At the ωB97X-D3(BJ) level, gaseous TaHCl3⁻ (triplet, anion of: trichlorohydridotantalum) shows a distance between Ta and H of 1.788 Å, a distance between the central Ta atom and a coordinating Cl atom of 2.383 Å, a chlorine–tantalum–chlorine angle of 113 degrees and a Cl–Ta–H angle of 105 degrees. At the ωB97X-D3(BJ) level, the reactant complex of the gas-phase abstraction TaH3Cp2 + H → TaH2Cp2 + H2 (multiplicity = 2) shows a length of the Ta–H bond that is cleaved in the reaction of 1.75 Å, a Mayer bond order of the reaction's scissile Ta–H bond of 0.90, an interatomic distance for the H-H bond made in the reaction of 3.14 Å and a H–H Mayer bond order (bond formed in the reaction) of 0.00. At the ωB97X-D3(BJ) level, gaseous TaH⁺ (quartet, cation of: tantalum monohydride) shows a distance between Ta and H of 1.733 Å. According to ωB97X-D3(BJ), gaseous TaH2F⁺ (doublet, cation of: fluorodihydridotantalum) has a distance between the central Ta atom and a coordinating H atom of 1.732 Å, a distance between Ta and F of 1.785 Å, a F–Ta–H angle of 107 degrees and a hydrogen–tantalum–hydrogen angle of 110 degrees.